DFT results

Cd3La4Ge (cadmium lanthanum germanide) (space group P4/mmm, No. 123) by PBEsol => mean atomic volume 27.8 Å³/atom
GaTi2C MAX phase (11-20) surface (space group P63/mmc, No. 194), slab thickness = 6.1 Å by r2SCAN => DOS within ~0.2 eV of EF 0.685 states/eV per atom
Sr3Ag11 intermetallic (space group C2/m, No. 12), Hf on the Sr site (Hf_Sr) (16-fold site), 1/6 substitution by HISS => DOS within ~0.4 eV of EF 0.344 states/eV per atom
NbNiCuAl intermetallic (space group I-4m2, No. 119) by HSE06 => mean atomic volume 13.5 Å³/atom
SrNi2Sb2 (strontium nickel antimonide) (space group P4/nmm, No. 129), neutral Ni vacancy (V_Ni) (5-fold site), simulation box of 30 atoms by r2SCAN => DOS within ~0.4 eV of EF 0.549 states/eV per atom
CoPtCu2 (space group P4mm) by EAM (force field) => shear modulus (VRH average) 50.80 GPa, Young's modulus E in the Hill approximation 136.9 GPa, elastic tensor component C11 223.9 GPa, elastic tensor component C12 91.98 GPa, elastic tensor component C13 134.2 GPa, elastic tensor component C33 179.0 GPa
NaMoF6 (space group Fm-3m), (001) surface, 8.4 Å film by r2SCAN => surface energy 0.01 J m⁻²
Sc4Ru3Si (scandium ruthenium silicide) (space group P4/mmm, No. 123), (110)-oriented surface, slab thickness = 4.6 Å by optB88-vdW (remark: doubtful: it includes the strain energy of another functional's geometry) => surface energy 1.81 J m⁻²
BaAuGe (space group P213), As substituting for Ge, 1 in 8 by r2SCAN => DOS within ~0.4 eV of EF 0.439 states/eV per atom
Ta5Mo4Pt intermetallic (space group P4/mmm, No. 123), (110)-oriented surface, slab thickness = 4.6 Å by r2SCAN => E_vac − EF 4.56 eV
PdNb2S2Se4 (space group C2/m), neutral O interstitial, 27-atom cell, from the pure elements by optB88-vdW (remark: doubtful: it includes the strain energy of another functional's geometry) => formation energy -0.51 eV
In4AsSb3 (space group I-42m) by SG4 => calculated HOMO-LUMO gap 0.000 eV
NiSrGeN (100) surface (space group P4/nmm, No. 129), slab thickness = 7.5 Å by r2SCAN => E_vac − EF 2.93 eV
Nb2MoGa2 (space group P4/mbm) by BEEF-vdW => calculated E_gap 0.00 eV
Cd6SSe2Te3 (space group Pmm2, No. 25), Sb on the Se site (Sb_Se), 1/4 substitution by r2SCAN (remark: doubtful: the moment doesn't fit the electron count, so bands are partly filled on this k-mesh) => calculated maximum gap around the Fermi energy 0.456 eV, calculated HOMO-LUMO gap 0.000 eV
4H-NbSe2 (space group P-6m2), Rh substituting for Nb (site 2 of 3), 1 in 12 by HSE06+D3(BJ) => DOS within ~0.4 eV of EF 0.471 states/eV per atom